Calculated properties

Q: What does HSE give for a Si dangling bond bonded to two C atoms and one N atom near the interface between nitrided SiO2 and 4H-SiC(11-20) (0.6 Å into the 4H-SiC from interface 2, total charge 0, reaction: Si-H + H′2 → Si-H′ + HH′) (remark: one path at one site in one model; this method missed its lab check)?
A: The activation barrier in the forward direction is 2.10 eV, the energy of the transition state relative to the final state is 2.64 eV and the reaction energy (negative = exothermic) is -0.53 eV.